DFT results

* InGaSb2 (space group Pmc21), (110) surface, 11.6 Å film: SCAN+rVV10 (remark: doubtful: it includes the strain energy of another functional's geometry) surface formation energy 0.53 J/m2